Computed values

When the (403) surface of AlTi2O5 [C2/m] is calculated with r2SCAN meta-GGA (remark: perhaps lowered by a distortion), the E_surf is 1.01 J/m².

When Ti3Si2 [P4/mbm] (start: r²SCAN) is calculated with G₀W₀@r2SCAN, the G0W0 electron lifetime at 2 eV is 5.6 fs, the single-shot GW inelastic MFP of excited electrons at 2 eV is 1.3 nm, the G0W0 quasiparticle lifetime of holes 2 eV below the Fermi level is 4.6 fs, the G0W0 hole inelastic mean free path at 2 eV is 1.5 nm and the single-shot GW inelastic MFP of excited electrons at 5 eV is 0.4 nm.

When NiGe(BO₃)₂ [R3̄] is calculated with Boltzmann equation in r2SCAN+U, the wave-like tunneling fraction of the lattice thermal conductivity at 300 K from the Boltzmann transport equation with r2SCAN+U is 1.00 % and the mean fractional linewidth ⟨Γ/ω⟩ at T = 300 K from the r2SCAN+U phonon Boltzmann equation is 0.80 %.

We ran r2SCAN meta-GGA on ScZrN [P6̄m2] and found that its root-mean-square band velocity at E_F is 3.10 10⁵ m/s, its Drude plasma frequency for E ∥ a is 2.48 eV, its plasma frequency ω_p along b is 2.48 eV and its plasma energy along the c direction is 1.36 eV.

When NiGeO₃ [R3̄] is calculated with Meep, on r2SCAN with the gap of HSE06, the WGP ER (λ = 193 nm) is 6.9 dB and the transmittance of the wire-grid polariser at a wavelength of 193 nm is 64 %.

We ran r2SCAN+rVV10 on defect chalcopyrite zinc thiogallate and found that its net spin moment is 0.00 Bohr magnetons per atom.

We ran r2SCAN meta-GGA on SbTeSe₄ [P2/m] and found that its smallest principal plasma frequency is 2.59 eV, its highest Drude plasma frequency along any direction is 3.00 eV, its Drude plasma frequency for E ∥ a is 2.83 eV, its plasma frequency ω_p along b is 2.59 eV, its plasma energy along the c direction is 2.99 eV and its root-mean-square band velocity at E_F is 4.86 10⁵ m/s.

When Mg₃NiO₄ [Pm3̄m] is calculated with r2SCAN+U, the proportion of the positive part of the thermal expansion coefficient α at 300 K cancelled by phonons with Grüneisen parameter γ < 0, from r2SCAN with a Hubbard U correction is 0.00 % and the α_V/3 (r2SCAN+U, full QHA, 300 K) is 10.8 10⁻⁶/K.